Ag₈Al₇MoO₁₆ in P3̄m1, no. 164 was studied in r²SCANh (remark: the magnetic order is undecided), where its maximum local moment m_max equals 1.60 μ_B and its μ_0M_s equals 0.00 T.

Within r²SCAN+rVV10, Mn3FeS6 in P1 is found to have a maximum local moment m_max of 3.51 μ_B, a μ_0M_s of 0.00 T and an energy advantage of parallel spin alignment over the best alternative arrangement of -152 meV per magnetic atom.

Within r2SCAN, GdHg₃ in P6₃/mmc, no. 194 is found to have a maximum local moment m_max of 7.18 μ_B, a μ_0M_s of 0.00 T, a magnitude of the spin polarization at the Fermi level of 0.00 % and an energy advantage of parallel spin alignment over the best alternative arrangement of -12 meV per magnetic atom.

Within r²SCAN+U, As₄Ca₃Ni₃O₁₆ in P2₁/c, no. 14 is found to have a maximum local moment m_max of 1.69 μ_B, a μ_0M_s of 0.00 T and an energy advantage of parallel spin alignment over the best alternative arrangement of -3 meV per magnetic atom.

manganese molybdate in P1̄, no. 2 was studied in r²SCAN+U, where its maximum local moment m_max equals 4.16 μ_B, its μ_0M_s equals 0.00 T and its energy advantage of parallel spin alignment over the best alternative arrangement equals -4 meV per magnetic atom.

UHfZr2C4 in R3m was studied in r2SCAN, where its maximum local moment m_max equals 1.00 μ_B, its μ_0M_s equals 0.00 T, its magnitude of the spin polarization at the Fermi level equals 0.00 % and its energy advantage of parallel spin alignment over the best alternative arrangement equals -6 meV per magnetic atom.

Within r²SCAN+U, AgO₈S₂V in C2/m, no. 12 (remark: the magnetic order is undecided) is found to have a maximum local moment m_max of 1.58 μ_B, a μ_0M_s of 0.15 T and an energy advantage of parallel spin alignment over the best alternative arrangement of 0.0 meV per magnetic atom.

Fe₃Mn₃Si₂ in R3m, no. 160 was studied in r2SCAN (remark: the magnetic order is undecided), where its maximum local moment m_max equals 3.01 μ_B, its μ_0M_s equals 0.00 T, its magnitude of the spin polarization at the Fermi level equals 0.00 % and its energy advantage of parallel spin alignment over the best alternative arrangement equals -2 meV per magnetic atom.

Within r²SCAN+U, KO₉V₄ in Pc, no. 7 (remark: the magnetic order is undecided) is found to have a maximum local moment m_max of 0.68 μ_B, a μ_0M_s of 0.06 T and an energy advantage of parallel spin alignment over the best alternative arrangement of -5 meV per magnetic atom.

D019 WCo3 in P63/mmc was studied in r2SCAN, where its maximum local moment m_max equals 1.13 μ_B, its μ_0M_s equals 0.00 T, its magnitude of the spin polarization at the Fermi level equals 0.00 % and its energy advantage of parallel spin alignment over the best alternative arrangement equals -24 meV per magnetic atom.

Within r2SCAN, F₃Li₄ in P4/mmm, no. 123 (remark: the magnetic order is undecided) is found to have a maximum local moment m_max of 0.07 μ_B, a μ_0M_s of 0.08 T and a magnitude of the spin polarization at the Fermi level of 18 %.

O₆Ti₂W in P3̄1m, no. 162 was studied in r²SCAN+U+rVV10, where its maximum local moment m_max equals 0.93 μ_B, its μ_0M_s equals 0.24 T and its energy advantage of parallel spin alignment over the best alternative arrangement equals 2 meV per magnetic atom.